First-principles data

1. Fe_2/1T-HfS₂ (monolayer), most stable structure located, not reacted with the substrate: HSE06+D3(BJ)//r2SCAN+rVV10 (remark: the same calculation in r2SCAN+rVV10 missed its lab check; rests on an intact structure that is metastable against reacting with the surface) energy gain per atom on clustering of isolated adatoms (positive if clustering is favourable) -0.40 eV, adatom detachment energy (one atom, final state an isolated adatom) -0.81 eV, binding energy per atom relative to free atoms (positive = bound) 2.23 eV
2. gaseous PH2Ph, name: phenylphosphine: G0W0@ωB97X-D3(BJ)//ωB97X-D3(BJ) EB of occupied level 7 (numbered from the HOMO, degenerate levels grouped) 13.8 eV, EB of occupied level 8 (numbered from the HOMO, degenerate levels grouped) 14.6 eV, EB of occupied level 9 (numbered from the HOMO, degenerate levels grouped) 15.4 eV, EB of occupied level 10 (numbered from the HOMO, degenerate levels grouped) 17.2 eV, EB of occupied level 11 (numbered from the HOMO, degenerate levels grouped) 19.0 eV, EB of occupied level 12 (numbered from the HOMO, degenerate levels grouped) 19.8 eV